{"formula": "Y2O2(O2)", "sg": "C2/m", "xc": "r2SCAN", "reflectance at 58.4 nm by TDDFT [%]": 6.1, "reflectance at 30.4 nm by TDDFT [%]": 3.62, "depth of absorption at 58.4 nm by TDDFT [nm]": 8.9, "depth of absorption at 30.4 nm by TDDFT [nm]": 11.4}